First-principles data

r2SCAN linear response, mean field run on CoPd2 [Immm], transition: Curie finished: mean-field Curie temperature from linear-response theory = 1034 K
PBE linear response, mean field run on Ba2CrOsO6 [Fm-3m], transition: Curie finished: mean-field Curie temperature from linear-response theory = 903 K
r2SCAN linear response run on FeCoRuGe [F-43m], transition: Curie finished: mean-field Curie temperature from linear-response theory = 1558 K, paramagnetic Curie temperature θp from linear-response theory = 1199 K, magnon bandwidth from linear-response theory = 708 meV, spin stiffness D from linear-response theory = 662 meV Å²
r2SCAN linear response run on LiFeF4 [P-1], transition: Curie finished: mean-field Curie temperature from linear-response theory = 428 K, paramagnetic Curie temperature θp from linear-response theory = -367 K, magnon bandwidth from linear-response theory = 63 meV, spin stiffness D from linear-response theory = 283 meV Å²
PBE+U linear response, mean field run on CuCrF6 [R-3], transition: Curie finished: mean-field Curie temperature from linear-response theory = 525 K
r2SCAN linear response, mean field run on Na3CuFeO4 [C222_1], transition: Curie finished: mean-field Curie temperature from linear-response theory = 467 K
r2SCAN linear response, mean field run on Fe7As [Im-3m], transition: Curie finished: mean-field Curie temperature from linear-response theory = 2461 K
PBE linear response, mean field run on hexagonal Laves phase FeBe2, transition: Curie finished: mean-field Curie temperature from linear-response theory = 1418 K
r2SCAN+U linear response run on ZnNi3O6 [R3], transition: Curie finished: mean-field Curie temperature from linear-response theory = 126 K, paramagnetic Curie temperature θp from linear-response theory = 21 K, magnon bandwidth from linear-response theory = 290 meV, spin stiffness D from linear-response theory = 117 meV Å²
PBE linear response, mean field run on D019 Co3Pt, transition: Curie finished: mean-field Curie temperature from linear-response theory = 1920 K
r2SCAN+U linear response run on CoFe3O6 [Cm], transition: Curie finished: mean-field Curie temperature from linear-response theory = 899 K
r2SCAN linear response, mean field run on Mn2FeCrO6 [R3], transition: Curie finished: mean-field Curie temperature from linear-response theory = 819 K